First-principles data

intermetallic Zr2PdCu3Al2 (P3m1, no. 156) by HSE06 -> enthalpy of formation -0.52 eV atom⁻¹
P4 Se3 (Pnma, no. 62) by HSE06+D3(BJ) -> enthalpy of formation -0.01 eV atom⁻¹
Zn5S4Se (R3m) by r2SCAN -> enthalpy of formation -0.96 eV atom⁻¹
LiRhS2 (P-3m1) by PBEsol -> enthalpy of formation -0.88 eV atom⁻¹
intermetallic TaMoPt2 (Pmmm, no. 47) by MACE-MPA-0 (machine-learned potential) -> enthalpy of formation -0.48 eV atom⁻¹
Mg4 O5 S3 (R3, no. 146) by r2SCAN+D3(BJ)-ATM -> enthalpy of formation -1.61 eV atom⁻¹
Co1 Ir1 Sb2 Te2 (P21, no. 4) by r2SCAN -> enthalpy of formation -0.30 eV atom⁻¹
intermetallic MgSnBi2 (I-42d, no. 122) by PET-OMat-S (machine-learned potential) -> enthalpy of formation 0.03 eV atom⁻¹